a short-circuited Ru(0001)/HfO2(111)/Ru(0001) capacitor with a polar Pca2_1 film (6 cation planes thick, hcp Ru strained to fit the film, abrupt single-domain model, polarization counted from cubic fluorite, polarized from bottom to top, with one O vacancy just above cation plane 1 from the bottom (by its place in the cubic fluorite), on a site that is fourfold in the bulk, one per 45 Å², neutral cell) was studied in LDA on r2SCAN+rVV10 geometries (remark: not checked against measurements), where its vacancy formation energy (relative to O2 at 0 K, uncorrected) equals 5.08 eV.
Within PBEsol with a finer k-mesh on r2SCAN+rVV10 geometries, a short-circuited Mo(110)/Hf0.5Zr0.5O2(001)/Mo(110) capacitor with a polar Pca2_1 film (8 cation planes thick, ordered alloy, bcc Mo strained to fit the film, abrupt single-domain model, polarization counted from cubic fluorite, polarized from bottom to top, with one O vacancy in the outermost layer at the top interface, one per 79 Å², neutral cell) (remark: not checked against measurements) is found to have a vacancy formation energy (relative to O2 at 0 K, uncorrected) of 4.03 eV.
a polar orthorhombic Hf0.5Zr0.5O2(111) thin film (space group Pca2_1) with rhodium (111) top and bottom electrodes shorted together (6 cation planes thick, ordered alloy, fcc Rh strained to fit the film, abrupt single-domain model, polarization counted from cubic fluorite, polarized from bottom to top, with one O vacancy just above cation plane 1 from the bottom (by its place in the cubic fluorite), on a site that is fourfold in the bulk, one per 45 Å², neutral cell) was studied in PBEsol with a finer k-mesh on r2SCAN+rVV10 geometries (remark: not checked against measurements), where its vacancy formation energy (relative to O2 at 0 K, uncorrected) equals 3.80 eV.
Within LDA on r2SCAN+rVV10 geometries, a short-circuited Ru(0001)/Hf0.5Zr0.5O2(111)/Ru(0001) capacitor with a polar Pca2_1 film (6 cation planes thick, ordered alloy, hcp Ru strained to fit the film, abrupt single-domain model, polarization counted from cubic fluorite, polarized from bottom to top, with one O vacancy just above cation plane 4 from the bottom (by its place in the cubic fluorite), on a site that is threefold in the bulk, one per 45 Å², neutral cell) (remark: not checked against measurements; an energy is sensitive to spin) is found to have a vacancy formation energy (relative to O2 at 0 K, uncorrected) of 6.50 eV.
Within RPBE on r2SCAN+rVV10 geometries, a polar orthorhombic Hf0.5Zr0.5O2(111) thin film (space group Pca2_1) with platinum (111) top and bottom electrodes shorted together (6 cation planes thick, ordered alloy, fcc Pt strained to fit the film, abrupt single-domain model, polarization counted from cubic fluorite, polarized from bottom to top, with one O vacancy just above cation plane 1 from the bottom (by its place in the cubic fluorite), on a site that is fourfold in the bulk, one per 45 Å², neutral cell) (remark: not checked against measurements; an electrode reconstructed) is found to have a vacancy formation energy (relative to O2 at 0 K, uncorrected) of 2.70 eV.
a shorted FeCAP made of (001)-oriented Pca21 Hf0.5Zr0.5O2 and (111)-oriented, titanium-terminated TiN electrodes (8 cation planes thick, ordered alloy, rock-salt TiN strained to fit the film, abrupt single-domain model, polarization counted from cubic fluorite, polarized from bottom to top, with one O vacancy between cation planes 1 and 2 from the bottom, on a site that is fourfold in the bulk, one per 79 Å², neutral cell) was studied in r2SCAN+rVV10 (remark: not checked against measurements; the film became distorted at an interface), where its vacancy formation energy (relative to O2 at 0 K, uncorrected) equals 6.37 eV, its number of electrons that the defect gives the bottom electrode's own atoms (Bader) equals 0.06 and its number of electrons that the defect gives the top electrode's own atoms (Bader) equals -0.01.
Within spin-polarized r2SCAN+rVV10 on geometries relaxed without spin, a shorted capacitor of polar (Pca21) Hf0.5Zr0.5O2 (001) between O-ended IrO2(100) electrodes (8 cation planes thick, ordered alloy, rutile IrO2 strained to fit the film, abrupt single-domain model, polarization counted from cubic fluorite, polarized from bottom to top, with one O vacancy in the outermost layer at the top interface, one per 79 Å², neutral cell) (remark: not checked against measurements; the film became distorted at an interface) is found to have a vacancy formation energy (relative to O2 at 0 K, uncorrected) of 3.19 eV.
Within r2SCAN+rVV10, a (001)-oriented polar orthorhombic Hf0.5Zr0.5O2 film (space group Pca2_1) between two short-circuited RhAl(110) electrodes (8 cation planes thick, ordered alloy, CsCl-type RhAl strained to fit the film, abrupt single-domain model, polarization counted from cubic fluorite, polarized from bottom to top, with one O vacancy in the outermost layer at the bottom interface, one per 79 Å², neutral cell) (remark: not checked against measurements) is found to have a vacancy formation energy (relative to O2 at 0 K, uncorrected) of 3.60 eV, a number of electrons that the defect gives the bottom electrode's own atoms (Bader) of 1.11 and a number of electrons that the defect gives the top electrode's own atoms (Bader) of 0.01.
Within LDA on r2SCAN+rVV10 geometries, a (001)-oriented polar orthorhombic Hf0.5Zr0.5O2 film (space group Pca2_1) between two short-circuited RuAl(110) electrodes (8 cation planes thick, ordered alloy, CsCl-type RuAl strained to fit the film, abrupt single-domain model, polarization counted from cubic fluorite, polarized from bottom to top, with one O vacancy in the outermost layer at the top interface, one per 79 Å², neutral cell) (remark: not checked against measurements) is found to have a vacancy formation energy (relative to O2 at 0 K, uncorrected) of 4.09 eV.